Computed values

We ran r²SCAN+rVV10 on C13H12O4 in P21 and found that its nearest neighbours (H–O) is 0.98 Å, its nearest neighbours (C–H) is 1.08 Å, its nearest neighbours (C–O) is 1.21 Å and its nearest neighbours (C–C) is 1.33 Å. We ran r²SCAN on ordered Hg₀.₂Cd₀.₈O in C2/m, No. 12 and found that its plasma frequency is 0.91 eV, its rms Fermi velocity is 2.84 ×10⁵ m/s, its resistivity times mean free path is 269 ×10⁻¹⁶ Ω m², its lowest plasma frequency is 0.90 eV, its highest plasma frequency is 0.94 eV and its resistivity times mean free path along best axis is 234 ×10⁻¹⁶ Ω m². When Ag₂HgSiTeSe₃ in Cm, No. 8 is calculated with r²SCAN+rVV10, the gap slope with pressure is 81.8 meV/GPa, the calculated gap slope with log volume is -3.04 eV, the calculated least direct gap slope with log volume is -2.24 eV and the hydrostatic bulk modulus is 37.1 GPa. When CNS₂F₅ in P1̄, No. 2 is calculated with r²SCAN+rVV10, the hole mass (at 3° from [101]) is 5.9 m_e, the hole mass (at 31° from [10−1]) is 12 m_e and the hole mass (at 11° from the normal to the ac plane) is 20 m_e.